Computed values

[r2SCAN] AgAuBa2Sb2 (P-6m2, #187), Sn dopant on a Sb site (next to 3 Ag), 1 in 8: substitution energy = 1.21 eV